Calculated properties

## oxygen vacancy in TiN(001)/m-ZrO2(010)/TiN(001) stack with 5.5 extra O atoms per nm², 4.4 Å from the electrode's outer plane at interface 1, in the monoclinic ZrO2, at a site bonded to 4 Zr, 9.2×10¹³ per cm²
HSE06 results
remark: one site in one model; only metastable here; not checked against measurements
ΔE_f at the gate-electrode Fermi level, O2 molecules as reference: 6.17 eV
scavenging energy of this site's O into the electrode onto an inner N site, the displaced N moving towards or into the interface (negative if favorable): 5.25 eV
ΔE_scav for O from this site into a N vacancy already present in the electrode (< 0 favourable): 1.72 eV
ΔE_seg of O from this site to the nearer interface (negative = favourable): 4.24 eV

## N-for-O substitution in the TiN(111)/a-HfO2/TiN(111) stack (excess O: 5.2 nm⁻²), 1.3 Å from the electrode's outer plane at interface 1, at a site bonded to 1 Hf + 3 Ti, 8.6×10¹³ per cm²
HSE06 results
remark: one site in one model; includes a wider rearrangement of the stack; run without spin; not checked against measurements
defect formation energy for electrons exchanged with the electrode Fermi level, with respect to N2 and O2 molecules: 0.27 eV